Relaxed structures from a DFT study of the step O-H* + O-Si(nPr)Cl2* → (O)2Si(nPr)Cl* + HCl (earlier: Si(nPr)Cl3 binds at O-H and loses Cl as HCl) on amorphous SiO2 with 4.1 OH per nm²

They can include metastable forms, forms that only their symmetry keeps from distorting, and reference structures, such as a clean host or a free molecule. Many lattices were held, and may come from another functional. Learned potentials proposed many of the starting structures, and made any amorphous part.

A slab (3 C, 2 Cl, 18 H, 60 O and 30 Si atoms), relaxed in r2SCAN+rVV10 with the first 34 atoms held:
113
Lattice="12.0481 0 0 -0.1842 12.0409 0 0 0 22" pbc="T T F"
H 6.495 8.504 4.75
H 5.891 4.253 4.939
H 1.397 2.37 4.971
H 11.44 11.547 4.986
O 0.269 11.59 5.368
O 0.771 2.226 5.683
O 8.161 3.645 5.842
H 10.634 4.226 5.962
Si 6.606 3.958 6.186
Si 6.571 8.685 6.199
Si 0.771 0.764 6.404
O 7.192 10.182 6.494
H 2.94 4.14 6.634
Si 9.444 3.98 6.777
O 7.549 7.546 6.842
O 5.076 8.57 6.836
O 5.941 2.668 6.898
O 2.237 0.405 6.96
O 6.488 5.182 7.231
O 9.145 0.083 7.454
O 11.695 0.874 7.534
O 9.067 5.368 7.56
O 3.884 10.753 7.625
O 9.703 2.679 7.701
Si 7.654 6.183 7.718
Si 7.948 10.878 7.75
Si 3.326 0.06 8.096
Si 10.2 1.178 8.051
Si 4.285 9.267 8.062
O 8.806 9.659 8.397
O 2.968 8.441 8.585
O 6.863 11.426 8.851
O 5.329 9.28 9.312
O 2.308 11.819 9.435
Si 3.015 4.294 8.079
O 3.014 5.891 8.206
O 4.473 1.163 8.411
Si 5.367 2.515 8.421
O 4.382 3.745 8.743
O 1.802 3.595 8.903
O 7.324 6.421 9.287
Si 2.854 7.019 9.319
O 6.532 2.624 9.56
O 10.348 1.089 9.654
O 1.407 6.786 10.02
Si 9.203 9.473 9.962
O 10.694 9.992 10.229
O 11.726 3.27 10.309
O 4.136 7.025 10.327
Si 1.294 3.311 10.417
O 9.045 3.175 10.534
O 9.006 7.961 10.467
Si 7.109 11.487 10.455
Si 10.451 2.35 10.676
Si 7.658 7.086 10.716
Si 4.96 8.401 10.66
O 7.957 0.86 10.8
Si 7.607 2.435 10.766
Si 2.015 0.283 10.893
O 8.187 10.362 10.851
O 1.954 1.92 10.97
O 0.338 11.789 11.124
O 6.407 7.999 11.242
O 1.687 4.575 11.395
Si 1.175 6.126 11.488
Si 11.429 10.574 11.546
O 5.863 11.304 11.469
O 3.959 9.256 11.591
O 7.946 6.053 11.921
O 2.777 11.633 12.019
O 11.708 6.154 12.087
O 0.237 9.315 12.094
O 10.727 1.814 12.167
O 7.125 2.772 12.274
O 1.964 7.177 12.46
O 10.349 11.211 12.596
Si 3.377 10.281 12.703
H 3.336 2.909 13.073
Si 1.179 8.467 13.11
Si 5.961 11.269 13.121
Si 10.299 0.667 13.232
H 8.036 10.424 13.253
Si 8.241 6.461 13.479
O 9.718 7.155 13.527
O 8.752 0.971 13.581
Si 7.374 1.859 13.625
Si 11.223 6.613 13.587
O 2.287 9.508 13.629
O 7.15 10.265 13.604
O 6.227 0.725 13.681
O 4.585 10.664 13.685
H 4.601 3.926 13.776
H 7.054 8.357 13.887
C 3.708 3.339 14.007
H 2.412 5.058 14.029
H 0.976 2.931 14.077
O 7.125 7.416 14.113
O 0.157 7.779 14.169
O 8.312 5.096 14.368
O 11.241 0.706 14.539
O 11.276 5.319 14.564
H 4.012 2.515 14.659
C 2.645 4.203 14.674
H 7.478 3.7 14.827
H 9.165 4.924 14.787
O 7.258 2.755 14.94
C 1.366 3.411 14.987
H 11.035 1.352 15.225
H 3.042 4.629 15.601
H 1.589 2.593 15.683
Si 0.005 4.433 15.687
Cl 10.544 3.252 16.467
Cl 0.647 5.661 17.171

A slab (3 C, 2 Cl, 18 H, 60 O and 30 Si atoms), relaxed in rev-vdW-DF2 with the first 34 atoms held:
113
Lattice="12.0481 0 0 -0.1842 12.0409 0 0 0 22" pbc="T T F"
H 6.495 8.504 4.75
H 5.891 4.253 4.939
H 1.397 2.37 4.971
H 11.44 11.547 4.986
O 0.269 11.59 5.368
O 0.771 2.226 5.683
O 8.161 3.645 5.842
H 10.634 4.226 5.962
Si 6.606 3.958 6.186
Si 6.571 8.685 6.199
Si 0.771 0.764 6.404
O 7.192 10.182 6.494
H 2.94 4.14 6.634
Si 9.444 3.98 6.777
O 7.549 7.546 6.842
O 5.076 8.57 6.836
O 5.941 2.668 6.898
O 2.237 0.405 6.96
O 6.488 5.182 7.231
O 9.145 0.083 7.454
O 11.695 0.874 7.534
O 9.067 5.368 7.56
O 3.884 10.753 7.625
O 9.703 2.679 7.701
Si 7.654 6.183 7.718
Si 7.948 10.878 7.75
Si 3.326 0.06 8.096
Si 10.2 1.178 8.051
Si 4.285 9.267 8.062
O 8.806 9.659 8.397
O 2.968 8.441 8.585
O 6.863 11.426 8.851
O 5.329 9.28 9.312
O 2.308 11.819 9.435
Si 2.997 4.289 8.082
O 2.942 5.896 8.199
O 4.477 1.168 8.432
Si 5.368 2.531 8.438
O 4.384 3.777 8.765
O 1.786 3.555 8.899
O 7.314 6.403 9.302
Si 2.829 7.02 9.338
O 6.534 2.645 9.586
O 10.348 1.086 9.669
Si 9.218 9.46 9.968
O 1.376 6.821 10.068
O 10.72 9.988 10.234
O 11.724 3.29 10.339
O 4.138 6.995 10.331
Si 1.302 3.306 10.439
O 9.035 7.933 10.478
Si 7.11 11.48 10.47
O 9.042 3.197 10.579
Si 10.45 2.351 10.708
Si 7.667 7.067 10.74
Si 4.959 8.388 10.67
O 7.96 0.861 10.839
Si 7.598 2.446 10.812
Si 2.04 0.277 10.918
O 8.196 10.348 10.873
O 1.98 1.921 11.012
O 0.355 11.781 11.174
O 6.415 7.999 11.268
O 1.717 4.577 11.415
Si 1.173 6.126 11.539
O 5.862 11.286 11.501
O 3.934 9.231 11.609
Si 11.433 10.557 11.584
O 7.946 6.032 11.963
O 0.225 9.278 12.139
O 2.82 11.642 12.053
O 10.746 1.812 12.208
O 11.7 6.127 12.159
O 7.101 2.783 12.329
O 1.98 7.159 12.534
O 10.338 11.191 12.64
Si 3.391 10.267 12.746
H 3.376 2.97 13.088
Si 1.18 8.456 13.182
Si 5.989 11.245 13.167
Si 10.311 0.663 13.286
H 8.088 10.397 13.269
Si 8.222 6.456 13.537
O 8.759 0.981 13.647
O 9.705 7.172 13.593
O 7.2 10.242 13.646
O 6.219 0.708 13.743
Si 7.363 1.864 13.692
Si 11.213 6.601 13.667
O 2.283 9.522 13.696
O 4.617 10.608 13.74
H 4.653 3.997 13.789
C 3.76 3.396 14.029
H 7.043 8.366 13.953
H 1.025 2.968 14.119
H 2.457 5.121 14.088
O 7.082 7.407 14.167
O 0.16 7.767 14.263
O 8.312 5.088 14.444
O 11.273 0.69 14.594
H 4.082 2.561 14.673
C 2.7 4.25 14.722
O 11.236 5.297 14.659
H 9.198 4.923 14.825
H 7.476 3.709 14.913
O 7.23 2.757 15.022
C 1.426 3.444 15.036
H 11.064 1.334 15.297
H 1.661 2.615 15.729
H 3.109 4.667 15.659
Si 0.045 4.438 15.775
Cl 10.639 3.205 16.614
Cl 0.69 5.709 17.242

A slab (3 C, 2 Cl, 18 H, 60 O and 30 Si atoms), relaxed in PBEsol with the first 34 atoms held:
113
Lattice="12.0481 0 0 -0.1842 12.0409 0 0 0 22" pbc="T T F"
H 6.495 8.504 4.75
H 5.891 4.253 4.939
H 1.397 2.37 4.971
H 11.44 11.547 4.986
O 0.269 11.59 5.368
O 0.771 2.226 5.683
O 8.161 3.645 5.842
H 10.634 4.226 5.962
Si 6.606 3.958 6.186
Si 6.571 8.685 6.199
Si 0.771 0.764 6.404
O 7.192 10.182 6.494
H 2.94 4.14 6.634
Si 9.444 3.98 6.777
O 7.549 7.546 6.842
O 5.076 8.57 6.836
O 5.941 2.668 6.898
O 2.237 0.405 6.96
O 6.488 5.182 7.231
O 9.145 0.083 7.454
O 11.695 0.874 7.534
O 9.067 5.368 7.56
O 3.884 10.753 7.625
O 9.703 2.679 7.701
Si 7.654 6.183 7.718
Si 7.948 10.878 7.75
Si 3.326 0.06 8.096
Si 10.2 1.178 8.051
Si 4.285 9.267 8.062
O 8.806 9.659 8.397
O 2.968 8.441 8.585
O 6.863 11.426 8.851
O 5.329 9.28 9.312
O 2.308 11.819 9.435
Si 3.003 4.292 8.092
O 2.959 5.898 8.205
O 4.474 1.169 8.414
Si 5.366 2.528 8.429
O 4.389 3.773 8.763
O 1.796 3.572 8.919
O 7.325 6.401 9.301
Si 2.835 7.021 9.342
O 6.532 2.628 9.573
O 10.361 1.086 9.662
Si 9.209 9.469 9.971
O 1.389 6.802 10.074
O 11.731 3.287 10.346
O 4.135 7.005 10.339
O 10.706 9.99 10.257
O 9.047 3.193 10.548
Si 1.306 3.306 10.451
O 9.031 7.942 10.465
Si 7.112 11.481 10.468
Si 10.452 2.35 10.694
Si 7.668 7.079 10.732
Si 4.959 8.393 10.665
O 7.981 0.856 10.809
Si 7.611 2.434 10.781
Si 2.031 0.275 10.912
O 8.185 10.345 10.878
O 1.973 1.915 11.011
O 0.351 11.774 11.163
O 6.412 7.996 11.255
O 1.726 4.567 11.433
O 5.866 11.317 11.503
Si 1.196 6.118 11.551
O 3.959 9.241 11.616
Si 11.433 10.56 11.596
O 7.959 6.062 11.965
O 2.807 11.635 12.041
O 10.728 1.813 12.194
O 11.735 6.108 12.192
O 0.224 9.283 12.15
O 7.111 2.775 12.29
O 2 7.169 12.524
Si 3.394 10.276 12.736
O 10.364 11.2 12.668
Si 1.192 8.457 13.171
Si 5.975 11.282 13.165
Si 10.305 0.676 13.278
H 8.076 10.493 13.355
Si 8.245 6.513 13.525
O 8.738 0.944 13.608
H 3.537 3.184 13.644
O 9.74 7.193 13.574
O 6.208 0.744 13.746
Si 7.375 1.873 13.656
Si 11.237 6.609 13.682
O 2.296 9.52 13.685
O 7.173 10.274 13.658
O 4.603 10.65 13.736
H 7.099 8.46 13.917
O 7.136 7.498 14.141
H 4.641 4.429 14.286
H 2.302 5.287 14.3
O 0.194 7.767 14.269
C 3.805 3.76 14.547
O 8.309 5.157 14.452
O 11.234 0.762 14.604
H 1.151 2.991 14.578
O 11.212 5.331 14.706
H 7.552 3.764 14.807
H 9.204 4.998 14.821
O 7.304 2.808 14.956
C 2.612 4.549 15.064
H 11 1.44 15.271
H 4.174 3.045 15.303
C 1.434 3.641 15.431
Si 11.962 4.548 15.945
H 2.905 5.144 15.949
H 1.713 2.955 16.254
Cl 10.509 3.227 16.61
Cl 0.261 5.874 17.452

A slab (3 C, 1 Cl, 17 H, 60 O and 30 Si atoms), relaxed in r2SCAN+rVV10 with the first 34 atoms held:
111
Lattice="12.0481 0 0 -0.1842 12.0409 0 0 0 24" pbc="T T F"
H 6.495 8.504 4.75
H 5.891 4.253 4.939
H 1.397 2.37 4.971
H 11.44 11.547 4.986
O 0.269 11.59 5.368
O 0.771 2.226 5.683
O 8.161 3.645 5.842
H 10.634 4.226 5.962
Si 6.606 3.958 6.186
Si 6.571 8.685 6.199
Si 0.771 0.764 6.404
O 7.192 10.182 6.494
H 2.94 4.14 6.634
Si 9.444 3.98 6.777
O 7.549 7.546 6.842
O 5.076 8.57 6.836
O 5.941 2.668 6.898
O 2.237 0.405 6.96
O 6.488 5.182 7.231
O 9.145 0.083 7.454
O 11.695 0.874 7.534
O 9.067 5.368 7.56
O 3.884 10.753 7.625
O 9.703 2.679 7.701
Si 7.654 6.183 7.718
Si 7.948 10.878 7.75
Si 3.326 0.06 8.096
Si 10.2 1.178 8.051
Si 4.285 9.267 8.062
O 8.806 9.659 8.397
O 2.968 8.441 8.585
O 6.863 11.426 8.851
O 5.329 9.28 9.312
O 2.308 11.819 9.435
Si 3.016 4.301 8.081
O 3.008 5.898 8.212
O 4.47 1.165 8.41
Si 5.363 2.516 8.416
O 4.386 3.752 8.74
O 1.808 3.606 8.91
O 7.326 6.404 9.293
Si 2.846 7.023 9.329
O 6.537 2.615 9.543
O 10.355 1.096 9.652
O 1.405 6.793 10.043
Si 9.199 9.47 9.964
O 10.684 10.001 10.24
O 11.734 3.289 10.299
O 4.131 7.031 10.334
Si 1.302 3.326 10.427
O 9.049 3.189 10.496
O 9.002 7.954 10.462
Si 7.114 11.492 10.452
Si 7.621 2.438 10.737
Si 10.458 2.371 10.659
Si 7.658 7.075 10.719
Si 4.961 8.403 10.663
O 7.973 0.862 10.797
Si 2.013 0.297 10.89
O 8.176 10.354 10.853
O 1.96 1.931 10.966
O 0.329 11.815 11.121
O 6.408 7.988 11.243
O 1.693 4.586 11.409
Si 1.184 6.136 11.519
Si 11.419 10.603 11.549
O 5.867 11.322 11.466
O 3.976 9.268 11.601
O 7.944 6.049 11.944
O 2.779 11.644 12.01
O 11.723 6.155 12.14
O 0.247 9.355 12.091
O 10.714 1.848 12.154
O 7.139 2.795 12.238
O 1.967 7.206 12.475
O 10.327 11.243 12.592
Si 3.388 10.302 12.702
Si 1.187 8.505 13.108
Si 5.972 11.29 13.117
Si 10.305 0.708 13.228
H 8.038 10.414 13.215
O 9.705 7.321 13.416
Si 8.271 6.533 13.471
O 8.771 1.049 13.619
Si 7.369 1.901 13.6
Si 11.192 6.707 13.589
O 2.3 9.537 13.634
O 7.161 10.283 13.6
O 6.247 0.747 13.669
O 4.596 10.691 13.685
H 7.031 8.382 13.886
O 7.127 7.444 14.126
O 0.151 7.848 14.171
O 11.295 0.719 14.5
O 8.507 5.245 14.468
O 11.106 5.503 14.673
H 7.42 3.776 14.755
O 7.145 2.855 14.865
H 11.283 1.503 15.059
Si 9.771 5.132 15.539
H 8.705 7.964 16.109
Cl 9.978 3.197 16.16
H 10.453 8.003 16.277
C 9.528 7.702 16.782
C 9.537 6.187 17.028
H 8.604 5.876 17.516
H 10.34 5.927 17.73
H 9.382 9.562 17.893
C 9.387 8.486 18.081
H 8.456 8.229 18.592
H 10.214 8.266 18.762

A slab (3 C, 1 Cl, 17 H, 60 O and 30 Si atoms), relaxed in rev-vdW-DF2 with the first 34 atoms held:
111
Lattice="12.0481 0 0 -0.1842 12.0409 0 0 0 24" pbc="T T F"
H 6.495 8.504 4.75
H 5.891 4.253 4.939
H 1.397 2.37 4.971
H 11.44 11.547 4.986
O 0.269 11.59 5.368
O 0.771 2.226 5.683
O 8.161 3.645 5.842
H 10.634 4.226 5.962
Si 6.606 3.958 6.186
Si 6.571 8.685 6.199
Si 0.771 0.764 6.404
O 7.192 10.182 6.494
H 2.94 4.14 6.634
Si 9.444 3.98 6.777
O 7.549 7.546 6.842
O 5.076 8.57 6.836
O 5.941 2.668 6.898
O 2.237 0.405 6.96
O 6.488 5.182 7.231
O 9.145 0.083 7.454
O 11.695 0.874 7.534
O 9.067 5.368 7.56
O 3.884 10.753 7.625
O 9.703 2.679 7.701
Si 7.654 6.183 7.718
Si 7.948 10.878 7.75
Si 3.326 0.06 8.096
Si 10.2 1.178 8.051
Si 4.285 9.267 8.062
O 8.806 9.659 8.397
O 2.968 8.441 8.585
O 6.863 11.426 8.851
O 5.329 9.28 9.312
O 2.308 11.819 9.435
Si 3 4.297 8.083
O 2.943 5.904 8.202
O 4.475 1.169 8.43
Si 5.364 2.532 8.431
O 4.389 3.783 8.762
O 1.794 3.57 8.909
O 7.319 6.388 9.309
Si 2.824 7.023 9.346
O 6.544 2.637 9.561
O 10.356 1.096 9.668
Si 9.212 9.459 9.972
O 1.38 6.821 10.09
O 10.705 10.004 10.25
O 11.736 3.31 10.331
O 4.136 7.001 10.338
O 9.049 3.215 10.536
Si 1.315 3.322 10.452
O 9.031 7.929 10.477
Si 7.113 11.489 10.467
Si 10.459 2.375 10.689
Si 7.668 7.057 10.745
Si 4.961 8.391 10.672
O 7.975 0.866 10.835
Si 7.614 2.454 10.777
Si 2.038 0.291 10.915
O 8.182 10.341 10.875
O 1.993 1.933 11.007
O 0.344 11.813 11.17
O 6.417 7.99 11.271
O 1.729 4.587 11.436
O 5.862 11.308 11.495
Si 1.186 6.134 11.572
O 3.953 9.242 11.619
Si 11.422 10.594 11.591
O 7.943 6.03 11.991
O 2.821 11.65 12.044
O 0.234 9.324 12.139
O 10.729 1.852 12.196
O 11.717 6.13 12.206
O 7.109 2.816 12.282
O 1.984 7.191 12.548
O 10.317 11.235 12.643
Si 3.403 10.288 12.744
Si 1.188 8.497 13.18
H 8.092 10.408 13.231
Si 5.997 11.274 13.158
Si 10.307 0.716 13.284
Si 8.248 6.527 13.534
O 9.694 7.322 13.491
O 7.213 10.277 13.64
O 6.229 0.741 13.722
O 8.765 1.072 13.679
Si 7.345 1.918 13.658
Si 11.187 6.689 13.667
O 2.297 9.551 13.701
O 4.629 10.637 13.739
H 7.027 8.402 13.944
O 7.091 7.448 14.183
O 0.152 7.839 14.261
O 11.299 0.726 14.572
O 8.477 5.236 14.552
H 7.394 3.801 14.829
O 11.098 5.479 14.763
O 7.098 2.872 14.934
H 11.253 1.508 15.15
Si 9.747 5.141 15.644
H 8.688 8.014 16.194
Cl 9.941 3.203 16.31
H 10.448 8.049 16.375
C 9.512 7.748 16.877
C 9.515 6.229 17.127
H 8.572 5.919 17.617
H 10.323 5.964 17.836
H 9.362 9.621 17.986
C 9.363 8.537 18.178
H 8.419 8.284 18.689
H 10.19 8.317 18.873

A slab (3 C, 1 Cl, 17 H, 60 O and 30 Si atoms), relaxed in PBEsol with the first 34 atoms held:
111
Lattice="12.0481 0 0 -0.1842 12.0409 0 0 0 24" pbc="T T F"
H 6.495 8.504 4.75
H 5.891 4.253 4.939
H 1.397 2.37 4.971
H 11.44 11.547 4.986
O 0.269 11.59 5.368
O 0.771 2.226 5.683
O 8.161 3.645 5.842
H 10.634 4.226 5.962
Si 6.606 3.958 6.186
Si 6.571 8.685 6.199
Si 0.771 0.764 6.404
O 7.192 10.182 6.494
H 2.94 4.14 6.634
Si 9.444 3.98 6.777
O 7.549 7.546 6.842
O 5.076 8.57 6.836
O 5.941 2.668 6.898
O 2.237 0.405 6.96
O 6.488 5.182 7.231
O 9.145 0.083 7.454
O 11.695 0.874 7.534
O 9.067 5.368 7.56
O 3.884 10.753 7.625
O 9.703 2.679 7.701
Si 7.654 6.183 7.718
Si 7.948 10.878 7.75
Si 3.326 0.06 8.096
Si 10.2 1.178 8.051
Si 4.285 9.267 8.062
O 8.806 9.659 8.397
O 2.968 8.441 8.585
O 6.863 11.426 8.851
O 5.329 9.28 9.312
O 2.308 11.819 9.435
Si 3.005 4.298 8.092
O 2.964 5.904 8.205
O 4.472 1.169 8.412
Si 5.363 2.528 8.424
O 4.392 3.775 8.762
O 1.799 3.585 8.921
O 7.331 6.388 9.308
Si 2.833 7.023 9.345
O 6.542 2.618 9.55
O 10.363 1.092 9.662
Si 9.202 9.466 9.974
O 1.389 6.806 10.081
O 11.735 3.303 10.333
O 4.132 7.009 10.345
O 10.693 9.999 10.265
O 9.05 3.202 10.524
Si 1.311 3.322 10.455
O 9.023 7.938 10.47
Si 7.112 11.487 10.464
Si 10.459 2.366 10.682
Si 7.666 7.067 10.741
Si 4.958 8.395 10.667
O 7.989 0.857 10.815
Si 7.619 2.437 10.756
Si 2.028 0.289 10.908
O 8.171 10.339 10.88
O 1.978 1.927 11.002
O 0.34 11.802 11.156
O 6.409 7.985 11.26
O 1.726 4.581 11.439
O 5.859 11.33 11.49
Si 1.202 6.132 11.565
O 3.97 9.252 11.621
Si 11.42 10.591 11.596
O 7.953 6.058 11.995
O 2.806 11.646 12.034
O 0.234 9.326 12.145
O 10.728 1.842 12.184
O 11.741 6.127 12.209
O 7.1 2.802 12.25
O 2.001 7.197 12.526
Si 3.401 10.294 12.734
O 10.334 11.235 12.654
Si 5.981 11.295 13.149
Si 1.199 8.492 13.163
H 8.061 10.434 13.206
Si 10.299 0.715 13.274
Si 8.275 6.568 13.527
O 9.731 7.33 13.478
O 8.748 1.051 13.638
Si 7.348 1.919 13.627
O 7.189 10.288 13.626
O 6.22 0.757 13.725
Si 11.214 6.689 13.664
O 2.306 9.545 13.687
O 4.612 10.669 13.733
H 7.086 8.476 13.925
O 7.148 7.518 14.17
O 0.185 7.829 14.258
O 8.479 5.271 14.546
O 11.252 0.764 14.584
H 7.467 3.823 14.756
O 11.108 5.485 14.76
O 7.146 2.901 14.884
H 11.14 1.551 15.153
Si 9.752 5.159 15.629
H 8.674 7.991 16.214
Cl 9.933 3.217 16.274
H 10.435 8.046 16.376
C 9.508 7.732 16.891
C 9.531 6.219 17.126
H 8.598 5.888 17.625
H 10.352 5.947 17.819
H 9.354 9.593 18.014
C 9.367 8.505 18.194
H 8.431 8.239 18.715
H 10.204 8.287 18.88
